Simulation summary

## 3R-Lu₂CCl₂
rVV10 results
remark: without LO-TO splitting
highest phonon wavenumber at q = 0 (without LO–TO splitting): 531 1/cm

## LaPtAs in I4₁md, #109, -1.5% equibiaxial strain in (110)
GGA-PBEsol results
remark: without LO-TO splitting
highest phonon wavenumber at q = 0 (without LO–TO splitting): 250 1/cm

## Pd₇Ir in Fm3̄m, #225
HISS results
lowest optical-branch frequency at the BZ center (negative for an imaginary mode): 94.26 1/cm

## VCo₃Se₄ in P4̄3m, #215
HSE06 hybrid DFT results
V/N: 18.4 Å³/atom